Computed values

formula & functional & remark & bond strength as the dissociation enthalpy at T = 298 K [kJ/mol] \\
\hline
gas-phase reaction GaMe2(OtBu) → GaMe(OtBu) + Me & r²SCAN-D4//PBE0-D3(BJ) & not checked against measurements & 283.2 \\